First-principles data

## ordered CdSn₀.₅Si₀.₅As₂ (space group I-4), C-on-As substitution
a hydrogen-like model (on r²SCAN+rVV10's band mass) results
remark: a hydrogen-like estimate
depth of the deepest carbon defect level: 0.02 eV
C acceptor binding energy measured from the VBM: 0.02 eV

## Sr₃Al₂As₄ (space group C2/c), C-on-As substitution
r²SCAN+rVV10, against HSE06's band edges results
depth of the deepest carbon defect level: 0.18 eV
C acceptor binding energy measured from the VBM: 0.18 eV